First-principles data

According to LAK on r²SCAN geometries, the 42 Zn atoms in a-In–Ga–Zn–O with cation ratio In:Ga:Zn = 1:3:6 (quenched sample no. 6, free of defects) (remark: such values missed their lab check; a learned potential made the glass) has a mean size of the quadrupole coupling C_Q of ⁶⁷Zn (over all) of 21.9 MHz, a mean size of the quadrupole coupling C_Q of ⁶⁷Zn (over the 37 bonded to 4 O) of 22.3 MHz and a mean size of the quadrupole coupling C_Q of ⁶⁷Zn (over the 4 bonded to 5 O) of 20.4 MHz. According to LAK on r²SCAN geometries, a-In–Ga–Zn–O with cation ratio In:Ga:Zn = 1:4:1 (defectless) (remark: such values missed their lab check; a learned potential made the glass) has a mean size of the quadrupole coupling C_Q of ⁶⁷Zn (highest of 8 quenched samples) of 26.6 MHz, a scatter (1σ) of the mean size of the quadrupole coupling C_Q of ⁶⁷Zn (over 8 quenched samples) of 2.2 MHz, a mean size of the quadrupole coupling C_Q of ⁷¹Ga (mean over 8 quenched samples) of 16.2 MHz, a mean size of the quadrupole coupling C_Q of ⁷¹Ga (lowest of 8 quenched samples) of 15.8 MHz, a mean size of the quadrupole coupling C_Q of ⁷¹Ga (highest of 8 quenched samples) of 17.4 MHz and a scatter (1σ) of the mean size of the quadrupole coupling C_Q of ⁷¹Ga (over 8 quenched samples) of 0.5 MHz.